DFT results

1. AcBbA BcCaB → AcBbA CaAbC slide of an α-In2Se3-type Al2Se3 bilayer, upper layer fourfold side down, lower fourfold side up, bottom-up stacking notation, uppercase anions: rev-vdW-DF2 (remark: the same calculation in r2SCAN+rVV10 missed its lab check; sensitive to the choice of valence shells) shear domain wall width (Frenkel-Kontorova model) 4.69 nm